{"compound": "Fe6PtNi", "space_group": "P4/mmm", "method": "DFT (LDA)", "density of states N(E) averaged over approximately EF ± 0.2 eV [states/eV per atom]": 1.043, "degree of spin polarisation around EF [%]": -53.25, "largest atomic spin magnetic moment [μ_B]": 2.648}
{"compound": "HFeSe2", "space_group": "Pnnm", "system": "+4.5% equibiaxial strain in (100)", "method": "r2SCAN+rVV10", "density of states N(E) averaged over approximately EF ± 0.2 eV [states/eV per atom]": 0.161, "degree of spin polarisation around EF [%]": 40.17, "largest atomic spin magnetic moment [μ_B]": 0.937}